Simulation summary

Q: What does TASK give for W [Pm-3n]?
A: The average DOS within approximately ±0.4 eV of the Fermi level is 0.345 states/eV per atom.

Q: What does r2SCAN+SOC give for Nb<sub>Hf</sub> (14-fold site) in Hf<sub>5</sub>Fe<sub>2</sub>Au [I4/mcm] (1 in 20)?
A: The average DOS within approximately ±0.4 eV of the Fermi level is 0.833 states/eV per atom.

Q: What does r2SCAN give for a neutral Sr vacancy (16-fold site) in Sr3Zn2Al7 [C2/m] (36-atom cell)?
A: The average DOS within approximately ±0.4 eV of the Fermi level is 0.353 states/eV per atom.

Task: estimate the r2SCAN result for Pt<sub>i</sub><sup>0</sup> in Pt<sub>2</sub>AgTe<sub>3</sub> [P-3m1] (36-atom cell) (remark: doubtful: the average over energy may be far from the value at the Fermi level itself, and can even change the other way).
Answer: average DOS within approximately ±0.4 eV of the Fermi level 0.272 states/eV per atom

Q: What does r2SCAN give for Ag<sub>3</sub>Te<sub>2</sub> [P2]?
A: The average DOS within approximately ±0.4 eV of the Fermi level is 0.474 states/eV per atom.

Task: estimate the PBEsol+D3 result for In<sub>Ga</sub> in BaAu<sub>2</sub>GaGe [I-4m2] (20% In).
Answer: average DOS within approximately ±0.4 eV of the Fermi level 0.484 states/eV per atom

Q: What does HSE06 give for Ga<sub>Au</sub> in CaPd<sub>2</sub>Au<sub>4</sub> [I4/mmm] (1 in 16)?
A: The average DOS within approximately ±0.4 eV of the Fermi level is 0.241 states/eV per atom.

Q: What does HISS give for Zn<sub>Ga</sub> in La<sub>6</sub>AuGa [C2/m] (1 in 4) (remark: doubtful: the cells may differ in a second way, such as a distortion that only some of them made, so their differences needn't come from the stated change)?
A: The average DOS within approximately ±0.4 eV of the Fermi level is 1.020 states/eV per atom.

Q: What does PBEsol give for Hf<sub>5</sub>ScRu<sub>4</sub>Ni<sub>2</sub> [I4/mmm]?
A: The average DOS within approximately ±0.4 eV of the Fermi level is 0.612 states/eV per atom, the Hill-averaged shear modulus G<sub>H</sub> is 75.81 GPa, the VRH Young's modulus is 199.9 GPa, the highest Γ-point phonon frequency of the simulation cell is 274.2 cm⁻¹, the formation energy referenced to the P4/mmm phases of Sc<sub>3</sub>Ru<sub>2</sub>Ni and Hf<sub>3</sub>Ru<sub>2</sub>Ni is -12.04 meV per atom and the Poisson's ratio (Hill) is 0.319.

Q: What does r2SCAN+D3(BJ) give for ordered In<sub>2</sub>S<sub>0.5</sub>SeTe<sub>1.5</sub> [Cm]?
A: The average DOS within approximately ±0.4 eV of the Fermi level is 0.099 states/eV per atom.

Task: estimate the SG4 result for As<sub>V</sub> in tetragonal VIr (1 in 16).
Answer: average DOS within approximately ±0.4 eV of the Fermi level 0.969 states/eV per atom

Q: What does r2SCAN+rVV10 give for v<sub>Pd</sub><sup>0</sup> (site 5 of 5) in MgMnPd<sub>14</sub> [P4/mmm] (32-atom cell)?
A: The average DOS within approximately ±0.4 eV of the Fermi level is 1.066 states/eV per atom, the spin polarization ratio near the Fermi energy is -11.13 % and the highest spin moment of any atom is 4.302 μB.

Task: estimate the WC result for Ga<sub>B</sub> in Mg<sub>2</sub>CrRh<sub>5</sub>B<sub>2</sub> [P4/mbm] (1 in 8) (remark: not the ground state).
Answer: average DOS within approximately ±0.4 eV of the Fermi level 0.553 states/eV per atom, spin polarization ratio near the Fermi energy 45.07 %, total magnetic moment per cell 8.488 μB and highest spin moment of any atom 2.329 μB

Task: estimate the HISS result for Bi<sub>Sn</sub> in NbSnS<sub>2</sub>Se<sub>2</sub> [P-3m1] (1 in 4).
Answer: average DOS within approximately ±0.4 eV of the Fermi level 0.316 states/eV per atom

Task: estimate the r2SCAN result for a neutral Sn vacancy (site 2 of 4) in MgLa2Sn9 [P4/mmm] (24-atom cell).
Answer: average DOS within approximately ±0.4 eV of the Fermi level 0.506 states/eV per atom

Task: estimate the PBEsol result for Ta<sub>2</sub>Si [I4/mcm].
Answer: average DOS within approximately ±0.4 eV of the Fermi level 0.591 states/eV per atom